With GGA-PBEsol, we obtain for hexagonal RbTe (P-62m) (at 0.5 gigapascals) (remark: doubtful: the gap is so narrow that the bands may be inverted) a m_e* of 0.20 mₑ. Calculations on monoclinic ZrPt2Se6 (C2/m) with TM yield a m_e* of 0.60 mₑ. Calculations on hexagonal RbAlAsH (P63mc) (lattice fixed to that of RbAlPH) with DFT-LDA yield a m_e* of 0.45 mₑ. With mBJ, we obtain for tetragonal Zn2SnSe4 (I-4) a m_e* of 0.23 mₑ.